bare Cu(111), surface Cu atom (bonded to 9 Cu, and to Al and Br of the adsorbate; 0.1 Å below the adsorbate-free surface's top heavy atom) beside intact adsorbed AlBr3, coverage 1.14 per nm²; RPBE ΔSCF on r2SCAN+rVV10 geometries (remark: its lab check passed, but had no case like this); Cu 2p3/2 BE (vs. EF, one-point calibration to experiment): 933.00 eV; binding energy offset of the copper 2p3/2 photoemission peak from the substrate's own peak: 0.19 eV
a C dangling bond (backed by three Si) with B in place of the C near the interface of SiO2 on the polar faces of 4H-SiC, 0.9 Å into the 4H-SiC from interface 2, the C face, (000-1), of 4H-SiC against SiO2; HISS (remark: one site in one model; shallow levels aren't counted); stable charge state at the VBM of 4H-SiC: 1 e; equilibrium defect charge with EF aligned to the bottom of the conduction band of 4H-SiC: -1 e